DFT results

Crystal; Symmetry; Theory; Zn–O nearest-neighbor distance [angstrom]; La–O nearest-neighbor distance [angstrom]; Ra–O nearest-neighbor distance [angstrom]
tetragonal RaLa₂ZnO₅; No. 140; r²SCAN; 1.97; 2.36; 2.92